Computed values

PBEsol predicts that Ta-site Mo (MoTa) in Ta2Fe3Ni [R-3m] (1 in 8) has a substitution energy of 0.65 eV.
HSE06 gives Pt-site Cu (CuPt) in LaPt4Zn [F-43m] (1 in 16) a substitution energy of 0.65 eV.